Computed values

HfO$_2$ (Pca2$_1$, #29), Si-for-Hf substitution (Si$_{\mathrm{Hf}}$), charge-state-specific ground-state geometry | HSE06 hybrid DFT (remark: the supercell may bias an open shell's anisotropy; not checked against measurements) | slope of defect formation energy vs. (001) biaxial tensile strain, charge state +1, Fermi level at VBM: 26 meV/% | dE^f/dε under [100] uniaxial tension, charge state +1, E$_F$ = E$_V$: -66 meV/%
β-Ga$_2$O$_3$, Os-for-Ga substitution (Os$_{\mathrm{Ga}}$), charge-state-specific ground-state geometry | r2SCAN meta-GGA (remark: the supercell may bias an open shell's anisotropy; not checked against measurements) | slope of defect formation energy vs. (001) biaxial tensile strain, charge state +2, Fermi level at VBM: -46 meV/% | dE^f/dε under [100] uniaxial tension, charge state +2, E$_F$ = E$_V$: 14 meV/%
m-ZrO$_2$, Os-for-Zr substitution (Os$_{\mathrm{Zr}}$), charge-state-specific ground-state geometry | r2SCAN meta-GGA (remark: the supercell may bias an open shell's anisotropy; not checked against measurements) | slope of defect formation energy vs. (001) biaxial tensile strain, charge state -1, Fermi level at VBM: 25 meV/% | dE^f/dε under [100] uniaxial tension, charge state -1, E$_F$ = E$_V$: -50 meV/%
HfZrO$_4$ (Pc, #7), Co-for-Hf substitution (Co$_{\mathrm{Hf}}$), ordered alloy, lowest-energy configuration for each charge state | r2SCAN meta-GGA (remark: the supercell may bias an open shell's anisotropy; not checked against measurements) | slope of defect formation energy vs. (001) biaxial tensile strain, charge state -1, Fermi level at VBM: 30 meV/% | dE^f/dε under [100] uniaxial tension, charge state -1, E$_F$ = E$_V$: 3 meV/%